First-principles data

formula & space group & case & experiment & theory & remark & result \\
\hline
gas-phase dissociative electron attachment e⁻ + Ru(EtCp)Et(CO) → Ru(EtCp)Et⁻ + CO & - & - & - & ωB97M-V//ωB97X-D3(BJ) & not checked against measurements; far from the other functionals & thermochemical threshold energy at 0 K 1.62 eV \\
In-Ga-O in the amorphous phase (In:Ga at. ratio 3:1) & - & O atom (bonded to 4 In; 2.58 Å from the defect) at interstitial H (charge +1; as a hydroxyl; nearest metals Ga at 2.4 Å, In at 2.5 Å, Ga at 2.5 Å, In at 2.5 Å and In at 2.6 Å) & - & DFT-r2SCAN & such values missed their lab check; a learned potential made the glass; the structure isn't a minimum in HSE06 & quadrupole coupling C_Q of ¹⁷O -2.61 MHz; field-gradient asymmetry η 0.59 \\
CHCC adsorbed on Si-terminated IrSi(011) (axes b < a < c) & - & - & - & rev-vdW-DF2 & - & net Bader charge on the adsorbate -1.52 e; work function change on adsorption (one adsorbate per 1.57 nm²) -0.14 eV; highest harmonic wavenumber of the adsorbate 3007 cm-1 \\
α-Al$_{2}$O$_{3}$ & - & As at an interstitial site (As$_\text{i}$), net charge +3 e & - & DFT-PBEsol & - & distance from As to O (the 3 nearest O) 1.79 Å; stretching force constant between As and O (the 3 nearest O) 18.6 eV/Å² \\
reduced-density amorphous InGaZnO$_{4}$ (ρ = 4.75 g cm⁻³) & - & O atom (bonded to 2 In and 1 Ga; 3.35 Å from the defect) at interstitial H (charge +1; as a hydroxyl; nearest metals Ga at 2.3 Å, Ga at 2.6 Å, In at 2.7 Å, Ga at 2.9 Å and Ga at 3.1 Å) & - & DFT-r2SCAN & not checked against measurements; a learned potential made the glass; includes a lasting rearrangement of the glass; without the cell's charged background, about 0.2 eV higher per unit of positive charge; with the core hole its sign may differ & initial-state O 1s binding-energy shift (relative to its element's mean in the defect-free film) 0.06 eV; initial-state O 1s binding-energy shift (relative to the same atom without the defect) -0.09 eV \\
gaseous BCl2(OH) & - & name: dichloro(hydroxy)borane & - & binary-encounter-Bethe (BEB) theory on Hartree-Fock orbitals with an ωB97M-V threshold & not checked against measurements & peak total electron-impact ionization cross section 9.00 Å²; electron energy at the peak of the ionization cross section 78 eV \\
a-SiN:H with 20 at.% H (Si$_{44}$N$_{62}$H$_{26}$ model) & - & reaction Si-H + HF → Si-F + H2 of one molecule with one Si-H bond, one representative site, reacting bond 1.47 Å, attacked Si coordinated by H (1.47 Å) and 3 N (1.72, 1.75, 1.85 Å), leaving H by 1 Si & - & PBE0-D3(BJ) on r²SCAN+rVV10 geometries & barely checked against measurements; the glass is a bond-switching model; probably about 0.2 eV too low, to judge by coupled cluster on molecules & transition-state energy (relative to the free gas and the empty glass) 1.42 eV \\
gas-phase dissociation SiMe3(acac)⁺ (in loosely held pieces) → SiMe2(acac) + CH3⁺ & - & acac: acetylacetonato & - & ωB97M-V//ωB97X-D3(BJ) & not checked against measurements & dissociation energy at 0 K 4.41 eV \\
gaseous SiCpMe & - & name: (cyclopentadienyl)(methyl)silicon & - & binary-encounter-Bethe (BEB) theory on Hartree-Fock orbitals with an ωB97M-V threshold & not checked against measurements & electron-impact ionization rate coefficient (Maxwellian electrons, kT = 2 eV) 1.1e-15 m³/s; electron-impact ionization rate coefficient (Maxwellian electrons, kT = 3 eV) 6.5e-15 m³/s; electron-impact ionization rate coefficient (Maxwellian electrons, kT = 5 eV) 3.3e-14 m³/s; electron-impact ionization rate coefficient (Maxwellian electrons, kT = 10 eV) 1.4e-13 m³/s \\
isolated system of one neutral vanadium atom and one neutral tellurium atom & - & for the lowest state found, signed by the polarity of the tellurium end & - & scalar-relativistic r²SCAN & - & dipole moment (1.3 Å apart) -0.41 D; dipole moment (1.4 Å apart) -0.48 D; dipole moment (1.5 Å apart) -1.30 D; dipole moment (1.6 Å apart) -2.31 D; dipole moment (1.8 Å apart) -3.46 D; dipole moment (2 Å apart) -4.21 D \\
bare (111) face of copper & - & reaction HfCp(NMe2)3 → C11H22HfN3* + H* (by C-H scission; HfCp(NMe2)3 = (cyclopentadienyl)tris(dimethylamido)hafnium) at a full inhibitor layer of methanethiol (bound by MeSH → CH3S* + ½ H2; 6.1 per nm²), less one molecule per cell,, slab cell with a surface area of 1.48 nm² & - & rev-vdW-DF2//r²SCAN+rVV10 & not checked against measurements; an unconfirmed saddle; the inhibitors move aside, over an unknown barrier & transition-state energy (relative to the separated reactants) 0.25 eV; activation barrier (from the adsorbed state) 1.02 eV; shift of the transition-state energy by the inhibitor (inhibited less uninhibited surface, each at its best site) 0.60 eV \\
SiMe2Cl2 adsorbed on Si(100)-(2×1), with one OH and one H on each dimer, and every OH on the same side of the row & - & molecularly adsorbed at 0.85 per nm² & - & RPBE-D3//r²SCAN+rVV10 & not checked against measurements & adsorption energy (negative if bound) -0.41 eV \\
MoO$_{2}$Br$_{2}$ adsorbed on H-precovered Mo(110) with 10.7 H atoms per nm² & - & lateral cell area: 1.12 nm² & - & rev-vdW-DF2 & it may split as it lands & shortest bond from adsorbate Mo to surface Mo 2.49 Å; shortest bond from adsorbate Br to surface Mo 2.69 Å; shortest bond from adsorbate O to surface Mo 2.06 Å; longest Mo-Br bond length within the adsorbate 2.81 Å; longest Mo-O bond length within the adsorbate 2.12 Å \\
Br adatom on Si-terminated HfSi(210) (lattice parameters b < c < a) & - & - & - & optB88-vdW//rev-vdW-DF2 & the same calculation in rev-vdW-DF2 missed its lab check & adsorption energy (negative if bound) -3.55 eV; formation energy (against HBr(g) and H2(g)) -1.93 eV \\
the gas-phase ion-pair formation e⁻ + Ga(OAc)3 → Ga(OAc)2⁺ + OAc⁻ + e⁻ & - & - & - & PBE0-D3(BJ)//ωB97X-D3(BJ) & not checked against measurements & thermochemical threshold energy at 0 K 7.77 eV \\
reaction Al(CH3CH(CH2)CH3)3(g) + Ir(CH2CHCH2)3(g) → IrAl(s) + 7 CH3CCH(g) + 7 H2(g) & - & - & - & optB88-vdW//rev-vdW-DF2 & this method missed its lab check, putting depositions too far uphill & electronic reaction energy 13.22 eV; reaction free energy with each gas at 1 bar (200 °C) 2.75 eV; reaction free energy with each gas at 1 bar (300 °C) 0.96 eV; reaction free energy with each gas at 1 bar (400 °C) -0.83 eV \\
gas-phase ion-pair formation e⁻ + SiMe2(nBu) → SiMe(nBu)⁺ + CH3⁻ + e⁻ & - & - & - & ωB97M-V//ωB97X-D3(BJ) & not checked against measurements & thermochemical threshold energy at 0 K 9.71 eV \\
gaseous GaFCl2 & - & name: dichlorofluorogallium & - & binary-encounter-Bethe (BEB) theory on Hartree-Fock orbitals with an ωB97M-V threshold & not checked against measurements & total electron-impact ionization cross section at 15 eV 0.593 Å²; total electron-impact ionization cross section at 20 eV 2.56 Å²; total electron-impact ionization cross section at 30 eV 5.49 Å²; total electron-impact ionization cross section at 50 eV 8.13 Å²; total electron-impact ionization cross section at 70 eV 8.89 Å²; total electron-impact ionization cross section at 100 eV 8.90 Å² \\
tetragonal ZrAl$_{3}$ & I4/mmm & (112) facet, outer planes as cut: AlZr/Al2/AlZr/Al2 at depths of 0.0/0.7/1.4/2.1 Å, axes: 4.0 × 4.0 × 17.3 Å & ZrAl3 (phase not stated): work function 3.31 eV (1400 K, approximate) & rev-vdW-DF2 & not checked against measurements & work function 4.3 eV \\
isolated system of one neutral argon atom and one neutral arsenic atom & - & lowest potential curve found, separated-atom asymptote set to zero & - & scalar-relativistic PBE0 & not checked against measurements & interaction energy (0.5 Å apart) 1154.0 eV; interaction energy (0.6 Å apart) 631.9 eV; interaction energy (0.7 Å apart) 377.6 eV; interaction energy (0.8 Å apart) 242.7 eV; interaction energy (0.9 Å apart) 161.8 eV; interaction energy (1 Å apart) 109.0 eV \\
EtCOOH adsorbed on bare Ge(100), with buckled dimers (p(2×2)) & - & molecularly adsorbed at 0.78 per nm² & - & r²SCAN+rVV10 & - & shortest bond from adsorbate O to surface Ge 2.04 Å; largest change in C-O bond length on adsorption -0.052 Å; largest change in O-H bond length on adsorption 0.038 Å \\
amorphous SiO$_{2}$ surface with an OH density of 4.1 nm⁻² & - & reaction O-H* + SiH2(NEt2)2 → O-SiH2(NEt2)* + HNEt2 (first ligand exchange), lateral cell area of 1.45 nm² & - & rev-vdW-DF2//r²SCAN+rVV10 & r2SCAN+rVV10 missed its lab check on barriers; a higher saddle may lie on the way; one patch of a glass that a learned potential made; the by-product is still bonded & reverse barrier (from the adsorbed products) 0.12 eV \\
zinc blende AlN co-doped with 6.25% Zn and 2.08% Mo on the cation sites & - & fully relaxed, single Al$_{44}$Zn$_{3}$MoN$_{48}$ SQS & - & DFT-PBEsol & not checked against measurements & energy relative to the wurtzite phase 25.9 meV per formula unit \\
charge-compensated Sr-doped tetragonal HfO$_{2}$ (P42/nmc) with Sr on 3.12% of cation sites and vacancies on 1.56% of O sites & - & fully relaxed, single Hf$_{31}$SrO$_{63}$ SQS & - & r²SCAN+rVV10 & the tetragonal cell is distorted, and is tetragonal only on average & volume per cation site 33.41 Å³ \\
Ruddlesden-Popper phase Ba$_{3}$Zr$_{2}$O$_{7}$ & - & (001) film at +2% biaxial strain, space group Cmcm, the ideal Ruddlesden-Popper cell's axes a ≤ b & - & DFT-PBEsol & the same calculation in PBEsol on the r2SCAN+rVV10 structure missed its lab check & optical permittivity along a 4.64; optical permittivity along b 4.64; optical permittivity along c 4.72 \\
beta-Si$_{3}$N$_{4}$ & - & P on the N site (P$_\text{N}$), charge +1, spin 1/2, on the N site with 3 Si at a mean 1.73 Å, about C3h symmetry, nucleus: Si with 4 N at 1.72 to 1.74 Å, 3.97 Å from the atom with the most spin, mean of 6 alike & - & DFT-HSE06 & this charge is never the stable one; the isotropic part lacks core polarization & principal ²⁹Si hyperfine value (smallest in size) -0.18 MHz; principal ²⁹Si hyperfine value (middle in size) -0.31 MHz; principal ²⁹Si hyperfine value (largest in size) -0.87 MHz \\
amorphous HfO$_{2}$ surface with an OH density of 6.7 nm⁻² & - & reaction C3H9Si* + H2O → C3H10OSi + H* at a full inhibitor layer of (diethylamino)trimethylsilane (bound by SiMe3(NEt2) + H* → SiC3H9* + C4H11N; 2.5 per nm²), slab cell with a surface area of 1.19 nm² & - & r²SCAN+rVV10 & one patch of a glass that a learned potential made & length of the new H-O bond in the product 0.96 Å \\
diamond(111), with one H on each top C atom & - & reaction C-H* + SiMe3(NMe2) → C-SiMe3* + HNMe2 (ligand exchange on a hydrogen-ended surface), lateral cell area of 0.88 nm² & - & HSE06-D3(BJ)//r²SCAN+rVV10 & not checked against measurements & adsorption energy before reaction (negative if bound) -0.53 eV; reaction energy (from the separated reactants to the separated products) 1.33 eV; reaction energy (from the separated reactants to the adsorbed products, before desorption) 0.95 eV; desorption energy of the gaseous product 0.38 eV \\
SnF$_{4}$ (001) & - & reaction Sn* + 4 F* + 2 CH4(g) → Sn vacancy + SnF2(CH3)2(g) + 2 HF(g) at a top Sn atom (originally bonded to 6 F), A = 1.65 nm² per surface cell & - & r²SCAN+rVV10 & this method missed its lab check on which materials etch & overall reaction energy per atom removed 5.64 eV \\
dissociative ionization of gaseous RuO$_{2}$(OH) to RuO$_{2}$⁺ + OH + 2e⁻ by electron impact & - & - & - & PBE0-D3(BJ)//ωB97X-D3(BJ) & not checked against measurements & thermochemical threshold energy at 0 K 13.15 eV \\
bare W(110) & - & methoxo(methyl)bis(methylcyclopentadienyl)hafnium adsorbed on a full inhibitor layer of (dimethylamino)trimethylsilane (bound by SiMe3(NMe2) → SiC5H14N* + ½ H2; 2.0 per nm²), 1.48 nm² cell & - & optB88-vdW//r²SCAN+rVV10 & not checked against measurements & molecular adsorption energy (negative if bound) -0.78 eV \\
Cl adsorbed on clean Al(100), coverage 12.6 nm⁻² & - & A = 1.27 nm² per surface cell & - & r²SCAN+rVV10 & a rebuilt layer, which a real surface needn't reach & mean Bader charge before the modification (lifted surface Al bonded to 4 Cl of the added atoms) 0.00 e; mean Bader charge after the modification (lifted surface Al bonded to 4 Cl of the added atoms) 2.47 e; mean length of the intact back bonds to Al before the modification (lifted surface Al bonded to 4 Cl of the added atoms) 2.822 Å; mean length of the intact back bonds to Al after the modification (lifted surface Al bonded to 4 Cl of the added atoms) 3.426 Å \\